Computed values

| compound | space group | system | functional | remark | result |
|---|---|---|---|---|---|
| 4H-SiC | #186 | boron–oxygen complex (B_{C}–O_{i}), in its lowest form at each charge | DD-r2SCAN | not checked against measurements | min eig(Pij), elastic dipole tensor, q = -1, EF − E_VBM = 0 (positive for expansion) 12.8 eV; middle eigenvalue of the elastic dipole tensor, charge state -1, EF at the valence band maximum (positive for lattice expansion) 13.9 eV; P_max(q = -1, EF = E_VBM), largest eigenvalue of the elastic dipole tensor (positive = expansion) 36.8 eV |
| SiH2(NEt2)2 adsorbed on fluorinated wurtzite ZnO(10-10), with 11.9 F per nm² | - | coverage 0.50 per nm², reacted: its Si on 1 F, rearranged, and in the adsorbate 1 Si-H bond opened and 1 N-H bond formed, and in the surface 1 Zn-F bond opened and 1 Zn-F bond formed | r2SCAN+rVV10 | not checked against measurements; electrons probably enter the slab's conduction band, so it's sensitive to the cell and method; the surface is metastable, as it has a lower form; other products may be lower | reactive chemisorption energy, gas-phase reference (negative = exothermic) -1.68 eV |
| HfBr4 adsorbed on amorphous SiO2 (OSiMe3: 2.1 nm⁻², OH: 2.1 nm⁻²) | - | coverage 0.69 per nm², intact | r2SCAN+rVV10 | distant slab atoms move, so it may depend on the cell's size; one small patch, and a learned potential made the glass; the surface is metastable, as it has a lower form | shortest bond from adsorbate Hf to surface O 2.29 Å; largest change in bromine-hafnium bond length on adsorption 0.123 Å |
| wurtzite GaN | #186 | indium–hydrogen complex (In_{Ga}–H_{i}), charge +1, Cs symmetry, local vibrational mode: the highest of 6, mainly a stretch of N-H | DFT (r2SCAN) | - | harmonic wavenumber ν̃ 3270 cm⁻¹; harmonic vibrational frequency of the deuterated defect (H → D) 2389 cm⁻¹; harmonic wavenumber after ¹⁴N → ¹⁵N isotope substitution at an N site 1.03 Å from the defect H atom 3263 cm⁻¹ |
| Si | #227 | Cu interstitial at the perfect screw (0°) dislocation, Burgers vector 1/2⟨110⟩, line along ⟨110⟩, core structure: glide set, reconstructed with a double period, one defect per 15.4 Å of line | DFT (r2SCAN) | not checked against measurements | charge transition level ε(+1/0) at the dislocation core, relative to the bulk VBM 0.42 eV; bulk defect level (+1/0) above Ev 0.66 eV |
| B2 PdCu | #221 | averaged over orientations, single crystal with fully diffuse surfaces | RPBE + a Boltzmann size-effect model | not checked against measurements; its bulk resistivity comes from a calculation that missed its lab check | resistivity of a 5 nm wide square wire at 295 K 25.4 μΩ cm; resistivity of a 10 nm wide square wire at 295 K 15.1 μΩ cm; resistivity of a 20 nm wide square wire at 295 K 9.79 μΩ cm; resistivity of a 50 nm wide square wire at 295 K 6.50 μΩ cm |
| amorphous In-Ga oxide (In:Ga = 3:1) | - | In atom (bonded to 6 O; 2.78 Å from the defect) at an O vacancy holding one H (charge +1; as H on metal; the missing O was bonded to 3 In and 1 Ga; nearest metals Ga at 1.8 Å, In at 2.3 Å, In at 2.4 Å, In at 2.8 Å and In at 3.7 Å) | HSE06 on r2SCAN geometries | such values missed their lab check, which had only other elements; a learned potential made the glass | indium-115 quadrupolar coupling C_Q -368 MHz |
| CHC(C)O on the (111) surface of copper | - | - | rev-vdW-DF2 | this method missed its lab check | formation energy referenced to gas-phase CH4, H2O and H2 6.98 eV |
| isolated TiO2(101) slab of 5 cation layers cleaved from bulk anatase (I41/amd) | - | bare | r2SCAN+rVV10 | not checked against measurements; the k-mesh can miss a band edge | mean ionization potential (IP) of the top and bottom surfaces 7.71 eV; electron affinity referenced to the mean vacuum level of the two surfaces 5.05 eV; theoretical bandgap (counting any surface states) 2.6 eV |
| (2×2)-O_hcp/Ru(0001) at θ_O = 0.25 | - | C atom (bonded to 3 H and C) of intact adsorbed BuNH2, coverage 0.99 per nm² | PBEsol ΔSCF on r2SCAN+rVV10 geometries | its lab check passed, but had no case like this; the hole is probably overscreened in this small cell | BE(C 1s) relative to the Fermi edge with single-line experimental calibration 284.55 eV |
| the reaction NiCp(NO)(g) + Si2H6(g) → NiSi2(s) + CpH(g) + 5/2 H2(g) + NO(g) | - | - | optB88-vdW//rev-vdW-DF2 | this method missed its lab check, putting depositions too far uphill | electronic energy of reaction -0.30 eV; reaction free energy ΔG(T = 200 °C, pi = 1 bar for each gas) -1.74 eV; reaction free energy ΔG(T = 300 °C, pi = 1 bar for each gas) -2.02 eV; reaction free energy ΔG(T = 400 °C, pi = 1 bar for each gas) -2.30 eV |
| [Hf(C4H3O6)(OH)2(H2O)]- in aqueous media | - | distorted octahedral, singlet, ligand bound by 1 alcohol O and 2 carboxyl O, protonated at alcohol O; ligand, in any protonation state: L-tartrate | ωB97M-V/SMD//B3LYP-D4 with no outer waters | - | net atomic charge of hafnium from intrinsic atomic orbitals 1.72 e; intrinsic atomic orbital charge on the L-tartrate ligand -1.99 e; mean partial charge per coordinated hydroxide in the intrinsic atomic orbital basis -0.47 e; total IAO partial charge of the H₂O ligand 0.21 e; charge of the most positive hydrogen atom in the intrinsic atomic orbital basis 0.449 e |
| Ga on S's site in free-standing monolayer 2H-WS2 | - | - | hybrid DFT (HSE06) | such sites, shapes and spins missed their lab check | total spin moment, charge state -1 2 μ_B; nearest-neighbor distance of the Ga atom (to W) in the -1 charge state 3.06 Å; Bader charge of the Ga atom in charge state -1 0.33 e; total spin moment, charge state -2 1 μ_B; nearest-neighbor distance of the Ga atom (to W) in the -2 charge state 2.61 Å; Bader charge of the Ga atom in charge state -2 0.18 e |
| a 5-layer stack of WSe2 in AbA BcB AbA BcB AbA stacking | - | sites lettered from the bottom, anions in capitals | optB86b-vdW | not checked against measurements | energy of the valence band top measured from the vacuum level above -5.021 eV; E_CBM w.r.t. the vacuum above the top surface -3.933 eV |
| diamond-cubic Ge | - | substitutional oxygen | DD-RSH-CAM | a further charge may be stable; this method missed its lab check | most positive stable charge 0.00 e |
| Pt2Al | #51 | r2SCAN structure, axes b < c < a | DFT (r2SCAN) | - | Sharvin conductance per unit area through the (111) plane 0.156 ×10¹⁵ S/m² |